DFT results

compound & case & functional & remark & result \\
\hline
α-cristobalite SiO$_2$(101) terminated by 4.9 non-geminal single silanol groups per nm² & reaction O-SiH3* + NH3 → O-SiH2(NH2)* + H2 (co-reactant's ligand exchange; following O-H* + SiH3(NiPr2) → O-SiH3* + HNiPr2; the grafted Si is bonded to one O of the surface), 1.63 nm² cell & r2SCAN+rVV10 & this method missed its lab check on barriers; a higher saddle may lie on the way & activation barrier relative to the adsorbed state 1.20 eV; relative energy of the transition state (zero = separated reactants) 0.49 eV; E$_a$,rev (from adsorbed products) 1.48 eV \\
Si(001)-(2×1):H with rebonded SB steps & reaction GeH2(g) + H* → GeH3* (insertion in a surface bond) at a surface Si atom that is rebonded to a step, 4.73 nm² cell & rev-vdW-DF2//r2SCAN+rVV10 & not checked against measurements & activation barrier relative to the adsorbed state 0.30 eV; relative energy of the transition state (zero = separated reactants) -0.67 eV; activation energy for the back reaction 1.33 eV \\